Simulation summary

r2SCAN gives an O atom (bonded to 3 Ga; 3.81 Å from the defect) at an O vacancy (charge +2; the missing O was bonded to 1 In and 2 Ga; nearest metals In at 2.2 Å, Ga at 2.4 Å, Ga at 2.8 Å, In at 2.9 Å and In at 3.4 Å) in amorphous In-Ga-O with In:Ga = 1:1 (remark: not checked against measurements; a learned potential made the glass; includes a lasting rearrangement of the glass; without the cell's charged background, about 0.2 eV higher per unit of positive charge; with the core hole its sign may differ) a ΔEB(O 1s, initial state) with respect to the pristine-film O average of -0.17 eV and an initial-state oxygen 1s core-electron binding energy minus that of the same atom without the defect of 0.01 eV.

r2SCAN + one-dimensional multiphonon theory with HSE06 coupling predicts that a carbon substitutional adjacent to a nitrogen substitutional in elemental silicon-I (overall spin moment 1 μB when the defect charge is 0, 0 μB when it is -1) (remark: from an extrapolated curve; other routes probably dominate; such values missed their lab check badly, and real capture can be far faster) has a direct multiphonon-emission cross section for valence-band hole capture at 300 K, q = -1 of 1.7e-15 cm².

PBEsol on r2SCAN geometries predicts that an interstitial Mn atom in fluorinated silicate glass (SiOF) containing 7% F (net charge +2, Fermi energy at midgap, cell average over ground-state sites) (remark: not checked against measurements; the glass is a bond-switching model) has an E_sol vs. bulk Mn of 3.30 eV and a solution energy (atomic Mn reference) of -1.25 eV.

r2SCAN+rVV10 predicts that a loss peak (mostly the Ge-H stretch of GeH bonded to three Ge) in the infrared difference spectrum (after less before, reacting groups only, field normal to the surface, 20 cm-1 line width) of the step S-H* + MoO2Cl2 → S-MoO2Cl* + HCl on dimerized Ge(100)-(2×1) slab with one Ge–SH and one Ge–H bond per dimer (all Ge–SH on the same side of the row) (1.3 nm² supercell) (remark: not checked against measurements; the product may have lower forms) has a decrease in IR intensity per cell (single-line equivalent, matched by peak height) of 14 km/mol.

TASK on r2SCAN geometries gives InAlP₂:Be (P-4m2, 12.5% of Al sites, [Be] = 1.4×10²¹ cm⁻³) (ordered alloy, neutral dopants in a periodic supercell, undoped r2SCAN lattice parameters, without SOC) (remark: not checked against measurements) a carrier group velocity at the Fermi surface divided by that of the pristine host band, corrected for the array's zone folding of 1.01, an unfolded spectral weight at the Fermi level of 93 %, a fraction of the band's weight on beryllium at the Fermi surface of 1.2 % and a percentage contribution of the replaced atom to the undoped band at the Fermi level of 0.7 %.

PBEsol gives Fe (Im-3m) (in tension along [110], other stresses relaxed) a magnetic moment per 1-atom cell at 0% tensile strain of 2.1 Bohr magnetons, a magnetic moment per 1-atom cell at 1% tensile strain of 2.11 Bohr magnetons, a magnetic moment per 1-atom cell at 2.5% tensile strain of 2.12 Bohr magnetons, a magnetic moment per 1-atom cell at 5% tensile strain of 2.16 Bohr magnetons, a magnetic moment per 1-atom cell at 7.5% tensile strain of 2.2 Bohr magnetons and a magnetic moment per 1-atom cell at 10% tensile strain of 2.23 Bohr magnetons.

rev-vdW-DF2 predicts that diffusion of subsurface S toward the Si-terminated tetragonal MoSi₂(112) surface (initial state: most stable subsurface site down to 2.15 Å, final state: most stable surface site, 1.2 S atoms nm⁻²) (remark: not checked against measurements; metastable, as a structure with a displaced host atom lies over 1 eV lower; the saddle leads to a state with a displaced host atom; not the effective barrier, as the route passes a lower minimum that would trap the atom) has a transition-state energy relative to the initial state, excluding zero-point energy of 0.23 eV.

LAK on r2SCAN geometries gives an O atom (bonded to 2 Ga and 1 Zn; 2.85 Å from the defect) at an O vacancy holding one H (charge -1; as H on metal; the missing O was bonded to 2 Ga and 2 Zn; nearest metals Ga at 1.6 Å, Ga at 2.1 Å, Zn at 2.4 Å, Zn at 3.3 Å and Zn at 3.4 Å) in amorphous Ga-Zn-O with Ga:Zn = 2:1 (remark: such values missed their lab check; a learned potential made the glass; metals trap two of the electrons; includes a lasting rearrangement of the glass) a C_Q(¹⁷O) of 5.02 MHz.

r2SCAN with half a core hole gives an O atom (neighbours Ga at 1.85 Å (which has 4 O), Zn at 1.92 Å (4 O), In at 2.06 Å (4 O); 3.03 Å from the defect) at an O vacancy (charge 0; the missing O was bonded to 1 In, 1 Ga and 1 Zn; nearest metals Ga at 1.7 Å, Zn at 1.7 Å, In at 2.9 Å, Ga at 3.1 Å and Ga at 3.2 Å) in amorphous In-Ga-Zn oxide (In:Ga:Zn = 1:2:1) (1 eV broadening, energy scale calibrated to ZnO's measured peak) (remark: not checked against measurements; a learned potential made the glass; includes a lasting rearrangement of the glass) a σ_peak (O K-edge absorption, 1st of 3 peaks) of 0.91 Mb, an O K-edge absorption cross section at the 2nd of 3 peaks of 1.13 Mb and a σ_abs at the 3rd of 3 O K-edge peaks of 0.49 Mb.

r2SCAN gives an fcc Cu bicrystal with substitutional Au at its Σ5 (310)[001] symmetric tilt boundary (one Au atom per 0.20 nm² of GB area, tension normal to the GB at 0 K, lateral lattice parameters fixed, 40-site bicrystal, minimum width 3.6 Å, GB spacing 12 Å) (remark: not checked against measurements; too small to tell from the scatter between runs) an ideal tensile strength change Δσ_max/σ_max(clean GB) of -2.8 %.

PBEsol predicts that an adsorbed molybdenum cluster of 3 atoms on graphene (lowest-lying isomer found, unreacted with the support) (remark: the same calculation in r2SCAN+rVV10 missed its lab check; the program warned about an electronic state) has a single-atom removal energy, referenced to an isolated adatom on the surface of 3.80 eV.

ωB97M-V//ωB97X-D3(BJ) predicts that the gas-phase dissociative electron attachment e⁻ + LaEt3 → LaEt2⁻ (rearranged) + C2H5 (remark: not checked against measurements) has a thermochemical onset at 0 K of 2.20 eV.

PBEsol on r2SCAN geometries predicts that cadmium diffusing by the vacancy mechanism in tungsten monocarbide (P-6m2) (substitutional on the C site, paired with a C vacancy, chemical potentials limited by the elemental phases or spontaneous vacancy formation, competing compounds neglected) (remark: the same calculation in r2SCAN missed its lab check; an upper bound; diffusion in real samples may be far faster) has an Ea for diffusion, equilibrium cv, W-rich of 4.58 eV and an Ea for diffusion, equilibrium cv, C-rich of 5.07 eV.

r2SCAN+rVV10 gives a parallel-aligned van der Waals bilayer of CdCl₂ atop GaSe undergoing the AbbA BcA to AbbA CaB sliding transition (stacking listed bottom to top, anions in uppercase, layers strained to a common in-plane lattice constant) (remark: not checked against measurements) a lattice constant of 3.769 angstrom, a GaSe layer biaxial strain of 0.48 %, a CdCl₂ layer biaxial strain of -1.14 %, a change in the vacuum-to-vacuum electric potential difference, top minus bottom of -4.7 mV, a switchable out-of-plane polarization P_2D (half the absolute change in dipole per area) of 0.021 pC/m and an interlayer binding energy (in AbbA CaB stacking) of 13.05 meV/Å².

harmonic transition-state theory on optB88-vdW//rev-vdW-DF2 predicts that the reaction TiCpCl3* → TiCpCl2* + Cl* on Si-terminated C54-TiSi2(111) precovered with 5.1 I per nm² (1.36 nm² cell) (remark: the same calculation in rev-vdW-DF2 missed its lab check on clean surfaces' barriers; any barrier to entering the layer is left out; may be too fast, as any rise to the separated fragments isn't counted) has a log10 γ (reaction probability per gas-phase collision with the surface, no blocking by the layer, 300 °C) of -4.2.

PBEsol gives the band of the Mo-Cl stretch of Cl bonded to Mo (mixed with the Hf-O stretch of O bonded to Hf and Mo; one mode per cell) at the reacting site before the step O-H* + O-MoO2Cl* → (O)2MoO2* + HCl (earlier: MoO2Cl2 binds at O-H and loses Cl as HCl) on hydroxylated monoclinic HfO₂(-111) slab carrying 2.3 bridging and 2.3 terminal OH groups per square nanometer (1.3 nm² supercell) (remark: such values missed their lab check in r2SCAN+rVV10; other bonds also changed, which the equation doesn't show) an ω_harm of 402 cm-1.